First-principles data

Ga4GeS8 (space group #12); PBE+D3(BJ); mean distance from the S site to its first shell of neighbours 2.380 Å
SbS2 (space group #15); PBEsol; mean distance from the S site to its first shell of neighbours 2.558 Å
In5Ga3S8 (space group C2); PBEsol; mean distance from the S site to its first shell of neighbours 2.580 Å
Ge2BiSbS5 (space group #8); PBEsol; mean distance from the S site to its first shell of neighbours 2.737 Å